DFT results

Within hybrid DFT (HSE06), an Ag-on-Al substitution (Ag_Al) in α-Al2O3 (R-3c) (charge 0, spin 1, about C3 symmetry, nucleus: O with 3 Al at 1.82 to 1.95 Å and 1 Ag at 2.04 Å, 2.04 Å from the atom with the most spin, mean of 3 alike) is found to have a ¹⁷O Fermi contact term of -29.8 MHz, an anisotropic ¹⁷O hyperfine coupling constant b (A∥ = a + 2b) of -16.1 MHz, an oxygen-17 quadrupole coupling constant (QCC) of -3.39 MHz, an EFG asymmetry parameter η of 0.86, an atomic spin population (Voronoi partitioning) of 0.176 electrons and a local s-channel spin population (PAW-sphere projection) of 0.008 electrons.
Within hybrid DFT (HSE06), a Zn-on-Ga substitution paired with a Fe-on-Ga substitution (Zn_Ga–Fe_Ga) in monoclinic Ga2O3 (charge +1, spin 3/2, on the Ga site with 4 O at a mean 1.84 Å and the Ga site with 6 O at a mean 2.00 Å, about C1 symmetry, nucleus: O with 1 Fe at 1.86 Å and 2 Ga at 1.89 Å, 1.86 Å from the atom with the most spin) (remark: the ground state is unsure) is found to have a ¹⁷O Fermi contact term of -6.30 MHz, an anisotropic ¹⁷O hyperfine coupling constant b (A∥ = a + 2b) of -4.52 MHz, an oxygen-17 quadrupole coupling constant (QCC) of 7.30 MHz, an EFG asymmetry parameter η of 0.76, an atomic spin population (Voronoi partitioning) of 0.027 electrons and a local s-channel spin population (PAW-sphere projection) of 0.002 electrons.
Within DD-PBE0 on HSE06 geometries, a Nb-on-Zr substitution paired with a Cl-on-O substitution (Nb_Zr–Cl_O) in monoclinic ZrO2 (charge 0, spin 1, on the O site with 3 Zr at a mean 2.09 Å, about C1 symmetry, nucleus: O with 3 Zr at 2.14 to 2.22 Å and 1 Nb at 2.18 Å, 2.18 Å from the atom with the most spin) is found to have a ¹⁷O Fermi contact term of -0.23 MHz, an anisotropic ¹⁷O hyperfine coupling constant b (A∥ = a + 2b) of 2.18 MHz, an oxygen-17 quadrupole coupling constant (QCC) of 0.59 MHz and an atomic spin population (Voronoi partitioning) of 0.065 electrons.
Within DD-PBE0 on HSE06 geometries, an Y-on-Zr substitution (Y_Zr) in ZrSiO4 (I41/amd) (charge 0, spin 1/2, about C1 symmetry, nucleus: O with 1 Si at 1.60 Å, 1 Zr at 2.16 Å and 1 Y at 2.37 Å, 2.46 Å from the atom with the most spin) (remark: the defect's images may have set the spin's place) is found to have a ¹⁷O Fermi contact term of -3.73 MHz, an anisotropic ¹⁷O hyperfine coupling constant b (A∥ = a + 2b) of -12.7 MHz, an oxygen-17 quadrupole coupling constant (QCC) of 3.55 MHz and an atomic spin population (Voronoi partitioning) of 0.070 electrons.
Within DD-PBE0 on HSE06 geometries, Sn on Hf's site next to Zr on Hf's site in monoclinic HfO2 (P21/c) (charge -1, spin 1/2, about C1 symmetry, nucleus: O with 3 Hf at 2.10 to 2.21 Å and 1 Sn at 2.35 Å, 2.35 Å from the atom with the most spin) (remark: this charge is never the stable one) is found to have a ¹⁷O Fermi contact term of -60.5 MHz, an anisotropic ¹⁷O hyperfine coupling constant b (A∥ = a + 2b) of -6.17 MHz, an oxygen-17 quadrupole coupling constant (QCC) of -1.41 MHz and an atomic spin population (Voronoi partitioning) of 0.056 electrons.
Within DD-PBE0 on HSE06 geometries, Cd on Mg's site in MgO (Fm-3m) (charge +1, spin 1/2, about D2h symmetry, nucleus: O with 6 Mg at 2.09 to 2.12 Å, 2.94 Å from the atom with the most spin, mean of 4 alike) is found to have a ¹⁷O Fermi contact term of -0.66 MHz, an anisotropic ¹⁷O hyperfine coupling constant b (A∥ = a + 2b) of -1.46 MHz, an oxygen-17 quadrupole coupling constant (QCC) of 0.15 MHz and an atomic spin population (Voronoi partitioning) of 0.008 electrons.
An Y-on-Hf substitution paired with a C-on-O substitution (Y_Hf–C_O) in HfZrO4 (Pc) (polar orthorhombic phase, Hf and Zr in alternate (001) planes, charge 0, spin 1/2, on the O site with 2 Hf and 2 Zr at a mean 2.19 Å, about C1 symmetry, nucleus: O with 2 Zr at 2.10 to 2.17 Å, 1 Hf at 2.18 Å and 1 Y at 2.23 Å, 2.89 Å from the atom with the most spin) was studied in PBEsol on HSE06 geometries (remark: this charge is never the stable one), where its ¹⁷O Fermi contact term equals -5.25 MHz, its anisotropic ¹⁷O hyperfine coupling constant b (A∥ = a + 2b) equals -2.27 MHz, its oxygen-17 quadrupole coupling constant (QCC) equals -1.36 MHz and its atomic spin population (Voronoi partitioning) equals 0.017 electrons.
Within hybrid DFT (HSE06), a Zr-on-Y substitution paired with a Ge-on-Y substitution (Zr_Y–Ge_Y) in bixbyite Y2O3 (charge +1, spin 1/2, on the Y site with 6 O at a mean 2.28 Å and the Y site with 6 O at a mean 2.28 Å, about C1 symmetry, nucleus: O with 1 Ge at 1.90 Å and 3 Y at 2.37 to 2.52 Å, 1.9 Å from the atom with the most spin) (remark: this charge is never the stable one) is found to have a ¹⁷O Fermi contact term of -83.8 MHz, an anisotropic ¹⁷O hyperfine coupling constant b (A∥ = a + 2b) of -19.7 MHz, an oxygen-17 quadrupole coupling constant (QCC) of -4.76 MHz, an EFG asymmetry parameter η of 0.32, an atomic spin population (Voronoi partitioning) of 0.123 electrons and a local s-channel spin population (PAW-sphere projection) of 0.010 electrons.
Within PBEsol on HSE06 geometries, a Zr-on-Si substitution paired with a F-on-O substitution (Zr_Si–F_O) in α-quartz SiO2 (charge 0, spin 1/2, about C1 symmetry, nucleus: O with 2 Si at 1.61 to 1.62 Å, 3.68 Å from the atom with the most spin) (remark: this charge is never the stable one) is found to have a ¹⁷O Fermi contact term of -39.5 MHz, an anisotropic ¹⁷O hyperfine coupling constant b (A∥ = a + 2b) of -6.25 MHz, an oxygen-17 quadrupole coupling constant (QCC) of -5.22 MHz and an atomic spin population (Voronoi partitioning) of 0.056 electrons.
Within hybrid DFT (HSE06), Os on Ti's site in rutile TiO2 (P42/mnm) (charge +3, spin 1/2, about D2h symmetry, nucleus: O with 1 Os at 1.84 Å and 2 Ti at 2.14 to 2.15 Å, 1.84 Å from the atom with the most spin, mean of 2 alike) is found to have a ¹⁷O Fermi contact term of 1.81 MHz, an anisotropic ¹⁷O hyperfine coupling constant b (A∥ = a + 2b) of 2.26 MHz, an oxygen-17 quadrupole coupling constant (QCC) of -1.97 MHz, an EFG asymmetry parameter η of 0.03, an atomic spin population (Voronoi partitioning) of -0.019 electrons and an atomic p spin population ρp (PAW sphere) of -0.021 electrons.
N on O's site next to Zn on Sn's site in rutile SnO2 (P42/mnm) (charge -2, spin 1/2, about C2v symmetry, nucleus: O with 3 Sn at 2.03 to 2.08 Å, 3.23 Å from the atom with the most spin, mean of 2 alike) was studied in DD-PBE0 on HSE06 geometries, where its ¹⁷O Fermi contact term equals 2.65 MHz, its anisotropic ¹⁷O hyperfine coupling constant b (A∥ = a + 2b) equals 0.29 MHz, its oxygen-17 quadrupole coupling constant (QCC) equals 6.32 MHz and its atomic spin population (Voronoi partitioning) equals -0.003 electrons.
Within r2SCAN on HSE06 geometries, a La-on-Hf substitution paired with a La-on-Hf substitution (La_Hf–La_Hf) in hafnon (HfSiO4) (charge 0, spin 1, about C1 symmetry, nucleus: O with 1 Si at 1.65 Å and 2 Hf at 2.17 to 2.29 Å, 2.26 Å from the atom with the most spin) (remark: the defect's images may have set the spin's place; in a test radical the isotropic part was over 25% off the all-electron value) is found to have a ¹⁷O Fermi contact term of -30.3 MHz and an anisotropic ¹⁷O hyperfine coupling constant b (A∥ = a + 2b) of -25.7 MHz.